Calculated properties

We ran r2SCAN+rVV10 on an m-HfO₂ (110) slab in vacuum (P21/c, 6 cation layers) (unpassivated) (remark: not checked against measurements; the k-mesh can miss a band edge) and found that its depth of the bulk conduction band minimum below the mean vacuum level of the two faces is 1.62 eV.
We ran dielectric-dependent range-separated hybrid r2SCAN on Zn on W's site in free-standing monolayer 2H-WSe2 (remark: such values missed their lab check) and found that its E(+/0) - E_VBM is 0.41 eV, its donor ionization energy (+/0) is 2.16 eV, its vacuum-aligned ε(+1/0) is -5.35 eV, its acceptor ionization energy (0/-) is 1.23 eV, its E_CBM - E(0/-) is 1.35 eV and its vacuum-aligned ε(0/-1) is -4.54 eV.
When N₂O adsorbed on a clean amorphous InGaZnO₄ surface (intact molecule, surface coverage 0.86 nm^-2) is calculated with rev-vdW-DF2//r2SCAN+rVV10 (remark: not checked against measurements; one small patch, and a learned potential made the glass), the binding energy to the surface (negative if bound) is -0.48 eV.
We ran r2SCAN on an O atom (bonded to 2 In and 2 Zn at 1.94 to 2.26 Å) (the lower in coupling of 2 such) in amorphous InGaZnO_x (In/Ga/Zn molar ratio 2/1/2) (no defects, quench #1) (remark: such values missed their lab check; a learned potential made the glass; the sign means little, as η is near 1) and found that its ¹⁷O quadrupole coupling constant (C_Q) is -1.98 MHz and its ηQ is 0.94.